compound  space group  functional  density [g/cm³]  energy above competing phases [meV/atom]  cohesive energy [eV/atom]  measured
SrWO4  I41/amd  DFT (PBE)  5.33  17  6.42  SrWO4 (tetragonal, I41/a): density 6.372 g/cm³ (X-ray)